r²SCAN+rVV10 run on PtGeSe2Te2 (P-1, #2) (remark: doubtful: it relaxed to a cell whose proportions differ from the given one's by over 8%) finished: formation energy = -0.3 eV/atom